monoclinic cadmium tetraphosphide (space group P21/c, #14) by DFT (r2SCAN) → ρ 3.80 g cm⁻³, atomisation energy per atom 3.07 eV/atom [measured: density = 3.9 g/cm³ (monoclinic)]
tetragonal AgZn2AlSe4 (space group I-42m, #121), (101) surface by r²SCAN+rVV10 → surface energy σ 0.6 J/m2
orthorhombic NiGe (space group Pnma) by time-dependent r²SCAN → energy loss at the strongest EEL peak by time-dependent density functional theory 19.8 eV
B2 CaCd (space group Pm-3m) by r²SCAN+rVV10 → current spin polarisation (positive for majority spin) 0.00 %, r.m.s. velocity on the Fermi surface 8.88 10⁵ m/s, minimum plasma frequency over all directions 6.63 eV, bulk resistivity times mean free path, ρ0λ 10.4 10⁻¹⁶ Ω m², product of bulk resistivity and mean free path along the most favourable axis 10.4 10⁻¹⁶ Ω m², resistivity–mean free path product along the least favorable axis 10.4 10⁻¹⁶ Ω m²
alpha-strontium metasilicate by harmonic phonons in HSE06 (as a correction to r²SCAN's) → average vibrational frequency calculated with the HSE06 hybrid functional 433 cm⁻¹, zero-point vibrational energy calculated with HSE06 80.6 meV per atom, minimum phonon frequency over cell-doubling q-points from HSE06 (negative values denote imaginary frequencies) 60 cm⁻¹, upper limit of the phonon spectrum calculated with HSE06 1156 cm⁻¹, rms vibrational amplitude of oxygen along a single axis at 0 K with the HSE06 hybrid functional 0.0598 angstrom, HSE06-calculated mean force constant of the oxygen sublattice 309 N/m
monoclinic digallium pentatelluride (space group C2/m, #12) by HSE06, on the structure from r²SCAN+rVV10 → high-frequency dielectric constant (HSE06) 11.70
orthorhombic magnesium orthovanadate (space group Cmce, #64), temperature: 300, mass of: Mg, mass: 137.0 by Boltzmann equation in r²SCAN+U+rVV10, with Mg's mass set to 137 → κC/(κP + κC) at T = 300 K (phonon BTE, r2SCAN+U, mass substitution on one element) 4.52 %, relative contribution of four-phonon processes to the scattering of heat-carrying modes at 300 K, from the r²SCAN+U Boltzmann transport equation with the atomic mass of one element modified 4.2 %, Λ50 at 300 K (phonon BTE, r2SCAN+U, mass of one element changed) 93.9 nm, a-axis lattice thermal conductivity at 300 K (BTE, r2SCAN+U, atomic mass of one element modified) 6.82 W/m·K, b-axis κL at 300 K (r2SCAN+U, phonon BTE, one element's mass altered) 6.02 W/m·K, κph ∥ c (300 K, phonon BTE, r2SCAN+U, mass of one atomic species changed) 7.10 W/m·K
trigonal ScCrTeO6 (space group P-31c, #163) by DFT (r2SCAN) → magnetic moment per atom 0.0 μ_B/atom
cubic Lu4Ru7Ge6 (space group Im-3m, #229) by DFT (r2SCAN) → ρ 10.92 g cm⁻³, energy relative to the most stable decomposition products 6 meV per atom, atomisation energy per atom 5.61 eV/atom, DOS at EF 0.67 per eV per atom
antifluorite K2O (space group Fm-3m) by r²SCAN+rVV10 → E_form -1.2 eV/atom [measured: formation enthalpy = -86 kcal/mol, or -1.24 eV/atom (298 K)]
trigonal Ca2VO3 (space group P-3m1, #164) by r²SCAN+U (remark: without LO-TO splitting) → highest Γ-point phonon frequency 518 cm⁻¹
cubic HgIn2O4 (space group Fd-3m, #227) by hybrid DFT (HSE06) → E_form -1.2 eV/atom